{"formula": "amorphous In-Ga oxide (In:Ga = 1:2)", "case": "In atom (bonded to 5 O; 3.25 Å from the defect) at interstitial H (charge -1; as H on metal; nearest metals Ga at 1.7 Å, In at 1.9 Å, Ga at 3.1 Å, Ga at 3.2 Å and In at 3.2 Å)", "xc": "r²SCAN", "remark": "not checked against measurements; a learned potential made the glass; usually not the lowest form at this charge; includes a lasting rearrangement of the glass; without the cell's charged background, about 0.2 eV higher per unit of positive charge; with the core hole its sign may differ", "initial-state indium 1s core-electron binding energy minus its mean value in the film without defects [eV]": 0.19, "In 1s binding energy shift without final-state effects, relative to the same atom in the absence of the defect [eV]": -0.03}
{"formula": "shorted metal/ferroelectric/metal capacitor with a tetragonal PbTiO3 (001) film (space group P4mm) between a SrO-ended SrRuO3(001) bottom contact and an Ag(001) top contact", "case": "17 cation planes thick, ending in TiO2, cubic perovskite SrRuO3 and fcc Ag strained to fit the film, abrupt single-domain model, polarized away from the top interface, planes counted from the interface that the polarization points away from", "xc": "r2SCAN+rVV10", "remark": "not checked against measurements; the top electrode is strained by up to 5.0%", "average cation charge from Bader analysis in cation layer 1 [e]": 2.24, "average cation charge from Bader analysis in cation layer 2 [e]": 1.44, "average cation charge from Bader analysis in cation layer 3 [e]": 2.30, "average cation charge from Bader analysis in cation layer 4 [e]": 1.43, "average cation charge from Bader analysis in cation layer 5 [e]": 2.31, "average cation charge from Bader analysis in cation layer 6 [e]": 1.43}
{"formula": "Al interface diffusion at the Mo(110) ∥ β-Si3N4(0001) CSL interface", "case": "matched at 15:2 surface cells, rotated by 19.5°, Si3N4 strained by 3.6% and 1.5%", "xc": "RPBE", "remark": "the same calculation in r2SCAN missed its lab check; an idealized interface", "activation energy Q for diffusion parallel to [-111], incl. any defect formation [eV]": 3.39, "activation energy Q for diffusion parallel to [1-12], incl. any defect formation [eV]": 3.39, "change in diffusion activation energy from bulk to boundary (direction of lowest activation energy) [eV]": -0.60, "minimum Qgb plus segregation energy, relative to lattice diffusion [eV]": -0.94}
{"formula": "zirconium disilicide", "sg": "Cmcm, no. 63", "case": "vacancy-mediated In diffusion, on Si's site, paired with a vacancy of Si, axes c < a < b", "xc": "PBEsol on r2SCAN geometries", "remark": "the same calculation in r2SCAN missed its lab check", "extrinsic diffusion activation energy (fixed vacancy concentration) [eV]": 1.07}
{"formula": "gaseous Rh(acac)3", "case": "name: tris(acetylacetonato)rhodium", "xc": "G0W0@ωB97X-D3(BJ)//ωB97X-D3(BJ)", "remark": "not checked against measurements", "negative of the energy of occupied level 1 relative to vacuum, counted from the highest, degenerate levels grouped [eV]": 7.9, "negative of the energy of occupied level 2 relative to vacuum, counted from the highest, degenerate levels grouped [eV]": 8.4, "negative of the energy of occupied level 3 relative to vacuum, counted from the highest, degenerate levels grouped [eV]": 8.5, "negative of the energy of occupied level 4 relative to vacuum, counted from the highest, degenerate levels grouped [eV]": 9.1, "negative of the energy of occupied level 5 relative to vacuum, counted from the highest, degenerate levels grouped [eV]": 9.5, "negative of the energy of occupied level 6 relative to vacuum, counted from the highest, degenerate levels grouped [eV]": 10.1}
{"formula": "gas-phase protolysis MoHCp(CO)3 + CH3OH → Mo(CH3O)Cp(CO)3 + H2", "xc": "PW6B95-D3(BJ)//ωB97X-D3(BJ)", "remark": "the same calculation in ωB97M-V missed its lab check on transition metals' reaction enthalpies", "reaction enthalpy ΔHr (298 K) [kJ mol⁻¹]": 58.9}
{"formula": "amorphous GaZnO_x (Ga/Zn = 2/1)", "case": "O atom (bonded to 2 Ga and 1 Zn; 2.85 Å from the defect) at interstitial H (charge -1; as H on metal; nearest metals Zn at 1.7 Å, Zn at 1.7 Å, Ga at 2.5 Å, Ga at 3.1 Å and Ga at 3.3 Å)", "xc": "HSE06 on r2SCAN geometries", "remark": "such values missed their lab check; a learned potential made the glass; usually not the lowest form at this charge; includes a lasting rearrangement of the glass", "C_Q (e²qQ/h) of ¹⁷O [MHz]": 5.86}
{"formula": "P_Si at the (101) twin boundary in C54 TiSi2", "case": "one solute atom per 0.80 nm², with a the shortest axis and c the longest", "xc": "GGA-PBEsol", "remark": "not checked against measurements", "E_seg,min (from a substitutional site in bulk TiSi2, negative if bound) [eV]": 0.08}
{"formula": "the aqueous cleavage of the Sn-O bond of Sn(OH)F2-OSn(OH)3 (a cluster model of SnO2) by F⁻", "case": "3 further explicit waters, etchant at 1 mol/L, a path on which the metal first binds the new group", "xc": "ωB97M-V/C-PCM//B3LYP-D4", "remark": "this method missed its lab check; the change with temperature is unreliable; the metal has fewer neighbors than in many solids, so may react far more easily than its film; the metal may hold too few waters; ωB97M-V's barriers on metals are below measured ones; forms with a further bridge, which can be much lower, were left out", "log10(k_Eyring/s⁻¹) per bond at 80 °C with 1 mol/L etchant": 2.2}
{"formula": "reaction MoH2Cp2* → MoH2(Cp)* + (Cp)* on Mo(110)", "xc": "harmonic transition-state theory on optB88-vdW//rev-vdW-DF2", "remark": "the same calculation in rev-vdW-DF2 missed its lab check on barriers; it probably has a faster way to split", "log10 of the reverse rate constant in s⁻¹ at 300 °C, per site at unit coverages": 7.4, "common logarithm of the reaction probability per molecule striking the surface from the gas at 300 °C": 0.0}
{"formula": "hydroxylated monoclinic HfO2(001), with 7.6 bridging OH per nm², then modified (OH replaced by Cl: 1.9 per nm²)", "case": "recoil ejection of HfCl from the surface, kick along the outward normal to the group HfCl as a whole, which has 5 Hf-O bonds to the surface and whose Hf lies 2.25 Å below the highest atom, 1.06 nm² cell at 0 K, one trajectory after a recoil of 20.37 eV, the departing fragment being the kicked atoms with any ligands that hung on them, less any that have broken away", "xc": "r2SCAN molecular dynamics", "remark": "may be off, as the trajectory didn't conserve energy well", "surface-ward force on the departing fragment at 119.05 fs [eV/Å]": 4.45, "surface-ward force on the departing fragment at 146.44 fs [eV/Å]": 1.36, "surface-ward force on the departing fragment at 177.94 fs [eV/Å]": 0.02, "surface-ward force on the departing fragment at 209.44 fs [eV/Å]": -1.52, "surface-ward force on the departing fragment at 237.94 fs [eV/Å]": 0.73, "surface-ward force on the departing fragment at 267.94 fs [eV/Å]": 2.55}
{"formula": "α-Al2O3(0001) (hydroxylated, bridging OH: 15.3 nm⁻²)", "case": "band of the C-C stretch of CH bonded to two C and Ru (mixed with the bend of CH bonded to two C and Ru; scissor of CH2 bonded to two C; one mode per cell) at the reacting site after the step Ru(chd)(CO)3 → Ru(chd)(CO)2* + CO (chd = 1,3-cyclohexadiene), 1.4 nm² cell", "xc": "GGA-PBEsol", "remark": "the product may have lower forms", "average length of the bonds undergoing the stretching vibration [angstrom]": 1.420}
{"formula": "amorphous phase of In-Ga-Zn-O with 2:1:1 cation stoichiometry", "case": "O atom (bonded to 2 In, 1 Ga and 1 Zn; to 3 In, 1 Ga and 1 Zn without the defect; 2.70 Å from the defect) at an O vacancy holding two H (charge 0; as two H on metals; the missing O was bonded to 1 In, 2 Ga and 1 Zn; nearest metals Ga at 1.7 Å, Zn at 1.8 Å, In at 2.2 Å, Ga at 3.1 Å and In at 3.7 Å)", "xc": "LAK on r2SCAN geometries", "remark": "such values missed their lab check; a learned potential made the glass", "C_Q (e²qQ/h) of ¹⁷O [MHz]": 2.90}
{"formula": "the reaction Hf(CpH)(NH2)CpCl* → Hf(CpH)(NH2)(Cp)* + Cl* on Hf/N-terminated HfN(100)", "xc": "r2SCAN+rVV10//rev-vdW-DF2", "remark": "this method puts whole depositions too far uphill", "surface reaction energy ΔE, each adsorbate in its own cell [eV]": 0.01}
{"formula": "magnesia", "case": "defect pair of N on the O site and Ti on the Mg site, charge 0, spin 1/2, about C4v symmetry, nucleus: Ti with 1 N at 1.89 Å and 5 O at 2.13 to 2.20 Å, part of the defect and with the most spin", "xc": "HSE06", "remark": "transition-metal guests' couplings missed their lab check; the orbital term is left out, and may be large", "dipolar hyperfine constant T for ⁴⁷Ti (A∥ = a_iso + 2T) [MHz]": 16.8}
{"formula": "clean (110) surface of GaP", "case": "etch step CH2F2(g) → CH2F (on 1 P) + F (on 1 Ga) (CH2F2 breaking its C-F bond), 1.25 nm² cell", "xc": "ωB97M-V//r2SCAN+rVV10", "remark": "not checked against measurements", "activation energy from the adsorbed state [eV]": 1.11, "energy of the TS referenced to the separated reactants [eV]": 0.69, "Ea,rev [eV]": 1.96, "overall energy barrier (largest energy rise from any state to any later state) [eV]": 1.11}
{"formula": "amorphous In-Ga-Zn oxide (In:Ga:Zn = 5:1:6)", "case": "O atom (neighbours Zn at 2.00 Å (which has 4 O), Zn at 2.03 Å (4 O), In at 2.18 Å (6 O), In at 2.40 Å (6 O)), defect-free, quenched sample 6", "xc": "LAK ΔSCF on r2SCAN geometries", "remark": "not checked against measurements; a learned potential made the glass", "O 1s binding energy relative to the average for oxygen in the defect-free film [eV]": -0.19}
{"formula": "amorphous Al2O3 on amorphous InGaZnO4", "case": "Ga atom (bonded to 3 O at 1.79 to 1.83 Å and 1 F at 1.93 Å; bonded to the added F; 0.6 Å into the amorphous InGaZnO4 from the interface) at an O vacancy with added 2 F (charge 0; 2.4 Å into the amorphous Al2O3 from the interface) in a stack", "xc": "HSE06 ΔSCF", "remark": "atoms' shifts narrowly missed their lab check; one small model of the interface", "ΔEB(Ga 2p) referenced to the average line position inside the a-InGaZnO4 layer without the defect [eV]": 0.30}
{"formula": "one Sr atom on free-standing graphene with a six-atom hole (one ring) whose 6 rim atoms each carry one F", "xc": "RPBE on r2SCAN+rVV10 geometries", "remark": "not checked against measurements; a trap on the path costs more to leave; leaving the opening costs more", "cross-layer diffusion barrier starting at the landing site [eV]": 0.08}
{"formula": "[Ga(CH2N5)(CH3N5)(OH)2(H2O)](aq)", "case": "trigonal bipyramidal, singlet, ligand bound by 2 ring N, protonated at ring N; ligand, in any protonation state: 5-aminotetrazolate", "xc": "B3LYP-D4/C-PCM with 12 explicit outer waters", "mean Ga–N_ring bond distance [angstrom]": 2.034, "average Ga–OH bond length [angstrom]": 1.863, "average Ga–OH₂ bond length [angstrom]": 2.140, "number of H-bonds donated by the solute to the outer waters": 4, "number of H-bonds accepted by the solute from the outer waters": 7}
{"formula": "dissociation of adsorbed AlH(CH3)2 into Al(CH3)2* and H* on the Al/Ni-terminated (110) surface of NiAl at an EtCp precoverage of 3.0 nm⁻²", "case": "1.64 nm² cell", "xc": "rev-vdW-DF2", "remark": "this method missed its lab check on clean surfaces' barriers; the layer rearranges into a higher form than its reference, and a lower one may exist; any barrier to entering the layer is left out", "apparent activation energy relative to the gas-phase reactant [eV]": -1.09}
{"formula": "gas-phase dissociative electron attachment e⁻ + Cu(nacnac)(CNMe) → Cu(CNMe)⁻ (as loosely held pieces) + nacnac", "case": "CNMe: methyl isocyanide, nacnac: N,N'-dimethyl-2,4-pentanediiminato", "xc": "ωB97M-V//ωB97X-D3(BJ)", "remark": "not checked against measurements", "0 K thermochemical threshold energy [eV]": 3.32}
{"formula": "amorphous InGaO_x (In/Ga = 1/1)", "case": "O atom (bonded to 3 Ga; 3.38 Å from the defect) at an O vacancy holding one H (charge +1; as H on metal; the missing O was bonded to 1 In and 2 Ga; nearest metals Ga at 1.9 Å, Ga at 1.9 Å, In at 2.4 Å, In at 3.4 Å and Ga at 3.5 Å)", "xc": "LAK on r2SCAN geometries", "remark": "such values missed their lab check; a learned potential made the glass", "C_Q (e²qQ/h) of ¹⁷O [MHz]": 4.55}
{"formula": "gallium(III) nitride", "case": "defect pair of Ge on the Ga site and a N interstitial, in its lowest form at each charge", "xc": "r²SCAN", "remark": "the pair may not be bound; not checked against measurements", "(+1/+2) charge transition level above the VBM [eV]": 0.64, "∂(ε(+2/+1) − E_VBM)/∂P [meV/GPa]": -11, "pressure coefficient of the (+2/+1) transition level relative to the conduction band, as depth below the CBM [meV/GPa]": 47}